Compound	Symmetry	observed	Functional	Remark	Result
Bi₂YCs₃S₆	C2/m, monoclinic	-	r²SCAN+rVV10	-	density of states effective mass for electrons 0.78 m_0; Nc at 300 K 1.7e+19 cm^-3; energy separation between the two lowest conduction bands 0.91 eV; valence-band hole effective mass 1.2 m_0; effective hole mass for density of states calculations 3.1 m_0; effective valence band density of states (300 K) 1.4e+20 cm^-3
CuLuOS	P4/nmm, tetragonal	-	r2SCAN meta-GGA	-	oxygen 2p occupation number per atom 4.9; occupied O 2p band centre relative to the VBM -4.09 eV; sulfur 3p occupation number per atom 4.9; occupied S 3p band centre relative to the VBM -3.92 eV
AgCuP2O6	C2/c	-	r2SCAN meta-GGA	elastically unstable	elastic stiffness C46 -14.6 GPa
Zn₇Mg₁₂Ba₂	P6̄, hexagonal	-	r2SCAN meta-GGA	-	average net Bader charge per Ba atom 1.12 e; average net Bader charge per Mg atom 1.29 e; average net Bader charge per Zn atom -2.54 e
Al₃Au₂RhHf₃	P6̄2m, hexagonal	-	r2SCAN meta-GGA	-	real part of the dielectric function at 633 nm 1.0; optical dielectric constant (imaginary part, 633 nm) 19
RbCsSiO₂S	C2/m, monoclinic	-	r²SCAN+rVV10	-	density of states effective mass for electrons 0.40 m_0; Nc at 300 K 6.3e+18 cm^-3; energy separation between the two lowest conduction bands 1.44 eV; valence-band hole effective mass 13 m_0; effective hole mass for density of states calculations 12 m_0; effective valence band density of states (300 K) 1.1e+21 cm^-3
PtNbHf₂	P4/mmm, tetragonal	-	r2SCAN meta-GGA	-	elastic stiffness C11 209 GPa; elastic stiffness C12 175 GPa; elastic stiffness C13 122 GPa; elastic stiffness C33 223 GPa; elastic stiffness C44 74.2 GPa; elastic stiffness C66 75.2 GPa
TlI-type AgCl	-	-	r2SCAN meta-GGA	-	energy spacing of the two uppermost valence bands 0.03 eV
SrYAgS3	Cmcm	-	r2SCAN meta-GGA	-	average net Bader charge per Ag atom 0.20 e; average net Bader charge per Sr atom 1.57 e; average net Bader charge per Y atom 2.02 e; average net Bader charge per S atom -1.26 e
CuPtLa₂	P2₁/m, monoclinic	-	r2SCAN meta-GGA	-	reflectance at 450 nm 39 %; reflectance at 550 nm 47 %; reflectance at 633 nm 53 %; reflectance at 650 nm 54 %
SnNi₅Pr	P6₃/mmc, hexagonal	-	r2SCAN meta-GGA	-	mean Pr Bader volume 17.9 Å^3; mean Ni Bader volume 13.0 Å^3; mean Sn Bader volume 19.1 Å^3
In₄AuPdSr₂	Amm2, orthorhombic	-	r2SCAN meta-GGA	-	elastic stiffness C44 22.6 GPa; elastic stiffness C55 22.6 GPa; elastic stiffness C66 48.1 GPa
Sn₃In₄MgBa₂	P4̄m2, tetragonal	-	r2SCAN meta-GGA	-	electric field gradient (EFG) Vzz at barium nuclei 1.59 ×10²¹ V/m²; ηQ(Ba) 0.83; Ba NQCC (absolute value) 9.10 MHz; highest ν_NQR(Ba) 5.05 MHz; electric field gradient (EFG) Vzz at magnesium nuclei -0.89 ×10²¹ V/m²; ηQ(Mg) 0.00
SrFeSe₂O₈	P1̄, triclinic	-	r²SCAN+U	-	average spin moment per Fe atom including induced moments 4 μ_B
C₆H₈N₁₂Zn	P1̄, triclinic	-	r²SCAN+rVV10 shifted to the HSE06 gap	-	principal refractive index at 589 nm (38° from a) 1.65; refractive index at 589 nm at 42° to the c axis 1.69; n(589 nm) at 31° from the b axis 2.01
RhMg₄Y	Pmma, orthorhombic	-	r2SCAN meta-GGA	-	dNN(Mg–Rh) 2.64 Å; dNN(Y–Rh) 2.73 Å
RhSc₂Si₃	Cm, monoclinic	-	r2SCAN meta-GGA	-	absorption cross section per particle volume (C_abs/V) for a small sphere immersed in water, 400 to 700 nm 14 μm²/μm³; absorption cross section per particle volume (C_abs/V) for a small sphere immersed in water, 700 to 1350 nm 4.7 μm²/μm³
Li2HgSiTe4	I-42m	-	r²SCAN+rVV10	-	energy above the hull (EAH) 12 meV/atom; cohesive energy 2.87 eV per atom; D_calc 5.22 g cm⁻³; formation energy per atom including spin-orbit coupling -0.512 eV per atom
Rh6CuGa5	Cmmm	-	r2SCAN meta-GGA	-	density of states at the Fermi level 0.24 per eV per atom
Np₂Se	P3̄m1, trigonal	-	r2SCAN meta-GGA	-	ΔEf -1.1 eV per atom
Sb₂F₁₃	P1̄, triclinic	-	r²SCAN+rVV10	-	N(EF) including spin-orbit coupling 0.52 per eV per atom
Sc3Cu2Zn7	R-3m	-	r2SCAN meta-GGA	-	volume 16 Å3/atom
ZnSe	-	shear modulus = 29.1 GPa, Young's modulus = 67.2 GPa (polycrystal, 298 K, chemical vapour deposited), Poisson's ratio = 0.28 (zinc blende), density = 5.27 g/cm³ (300 K), bulk modulus = 61.8 GPa	r2SCAN meta-GGA	-	modulus of rigidity (G) 30.1 GPa; modulus of elasticity in tension 78.2 GPa; ν 0.30; D_calc 5.27 g cm⁻³; bulk modulus 65.2 GPa; Ranganathan–Ostoja-Starzewski anisotropy index 0.80
HfY₂N₃	I4/mmm, tetragonal	-	r2SCAN meta-GGA	-	mean Y Bader volume 12.6 Å^3; mean Hf Bader volume 11.9 Å^3; mean N Bader volume 14.6 Å^3
IrYCaO₆	P3̄1c, trigonal	-	r2SCAN meta-GGA	-	free-carrier plasma frequency 1.00 eV; root-mean-square Fermi velocity 1.16 ×10⁵ m/s; ρλ 61.1 ×10⁻¹⁶ Ω m²; lowest plasma frequency ωp 0.88 eV; largest principal plasma frequency 1.20 eV; ρλ along the most favorable axis 42.7 ×10⁻¹⁶ Ω m²
Al₃PtCa₃Si₂	P6̄2m, hexagonal	-	r2SCAN meta-GGA	-	N(EF) including spin-orbit coupling 0.37 per eV per atom; binding energy per atom relative to free atoms (SOC included) 4.21 eV per atom
CrVGe	Pnma, orthorhombic	-	r2SCAN meta-GGA	-	net magnetization 0.3 μB per atom
NiLi₄SeO₆	C2, monoclinic	-	r²SCAN+U shifted to the HSE06 gap	-	n(0) 1.85; electronic dielectric constant 3.43; refractive index at a wavelength of 589 nm 1.88; optical birefringence (λ → ∞) 0.043; birefringence at a wavelength of 589 nm 0.047; Abbe number 42
Mg₃Te₄O₁₁	P1̄, triclinic	-	r2SCAN meta-GGA	-	average net Bader charge per Mg atom 1.77 e; average net Bader charge per Te atom 2.35 e; average net Bader charge per O atom -1.34 e
ZnMg₃Li₆	P2₁/m, monoclinic	-	r2SCAN meta-GGA	-	ε2 at 0.5 eV excluding the intraband (Drude) term 77; ε2 at 0.75 eV excluding the intraband (Drude) term 24; ε2 at 1 eV excluding the intraband (Drude) term 11; ε2 at 1.25 eV excluding the intraband (Drude) term 7.5; ε2 at 1.5 eV excluding the intraband (Drude) term 9.4; ε2 at 2 eV excluding the intraband (Drude) term 13
florenskyite (FeTiP)	-	-	r2SCAN meta-GGA	-	elastic stiffness C44 123 GPa; elastic stiffness C55 111 GPa; elastic stiffness C66 147 GPa
Fr₂In₂Te₆O₁₆	P1̄, triclinic	-	r2SCAN meta-GGA	-	mean Fr Bader volume 40.7 Å^3; mean In Bader volume 11.6 Å^3; mean Te Bader volume 19.6 Å^3; mean O Bader volume 16.4 Å^3